Calculated properties

Q: What does r²SCAN give for rhombohedral CaSeO3 (calcium selenite) (R-3, no. 148)?
A: The formation enthalpy is -2.02 eV per atom.

As measured, As (yellow) has a formation enthalpy of 14.6 kJ/mol (relative to grey arsenic).
Task: estimate the r²SCAN result for As (R-3m).
Answer: formation enthalpy 0.00 eV per atom

Task: estimate the r²SCAN result for tetragonal Mo2Cs3N5 (I4_1, no. 80).
Answer: formation enthalpy -0.56 eV per atom

Q: What does r²SCAN give for orthorhombic MoScGe (Pnma, no. 62)?
A: The formation enthalpy is -0.61 eV per atom.

Q: What does r²SCAN give for hexagonal ScTlS2 (P6_3/mmc, no. 194)?
A: The formation enthalpy is -1.59 eV per atom.

Q: What does r²SCAN give for monoclinic Ru4Mn2BaO11 (C2/c, no. 15)?
A: The formation enthalpy is -1.65 eV per atom.

Task: estimate the r²SCAN result for Nd2MgTiO6 (P21/c).
Answer: formation enthalpy -3.52 eV per atom

Task: estimate the r²SCAN result for tetragonal Cd2CuBS4 (I-4, no. 82).
Answer: formation enthalpy -0.59 eV per atom

Q: What does r2SCAN+U give for triclinic Fe17O18 (P-1, no. 2)?
A: The formation enthalpy is -1.45 eV per atom.

Q: What does r²SCAN give for tetragonal Cu4ZrSi2 (P4_2/mnm, no. 136)?
A: The formation enthalpy is -0.39 eV per atom.

Task: estimate the HSE06 result for monoclinic InCd2AgS4 (Cm, no. 8).
Answer: formation enthalpy -0.64 eV per atom

Q: What does HSE06 give for AgGaAl2As2Te2 (P-4m2)?
A: The formation enthalpy is -0.48 eV per atom.

Task: estimate the r²SCAN result for HfTi3O8 (P-1).
Answer: formation enthalpy -3.40 eV per atom

Task: estimate the r²SCAN result for rhombohedral ZnSnF6 (zinc hexafluorostannate) (R-3, no. 148).
Answer: formation enthalpy -2.69 eV per atom

Q: What does HSE06 give for tetragonal ZnMgS2 (I-42d, no. 122)?
A: The formation enthalpy is -1.26 eV per atom.

Task: estimate the r²SCAN result for Hf3Ti2Al3 (P63/mcm).
Answer: formation enthalpy -0.39 eV per atom

Task: estimate the r2SCAN+D4 result for monoclinic Dy4Te3S4 (C2/m, no. 12).
Answer: formation enthalpy -2.00 eV per atom

Q: What does vdW-DF-cx give for tetragonal Ta3Si2 (P4/mbm, no. 127)?
A: The formation enthalpy is -0.58 eV per atom.

Q: What does r2SCAN+rVV10 give for orthorhombic Ho3PbTe2 (Immm, no. 71)?
A: The formation enthalpy is -1.33 eV per atom.

Task: estimate the r²SCAN result for trigonal LiAsTeO6 (P-31c, no. 163).
Answer: formation enthalpy -1.37 eV per atom

Q: What does r2SCANh give for CuIn3Sb2Te2 (Fmm2)?
A: The formation enthalpy is -0.33 eV per atom.

Task: estimate the r²SCAN result for rhombohedral PtMgO3 (R-3, no. 148).
Answer: formation enthalpy -1.58 eV per atom

Q: What does r²SCAN give for trigonal Nb3Ba2KO9 (P-3m1, no. 164)?
A: The formation enthalpy is -3.03 eV per atom.

Task: estimate the r²SCAN result for rhombohedral CdK4As2 (R-3m, no. 166).
Answer: formation enthalpy -0.55 eV per atom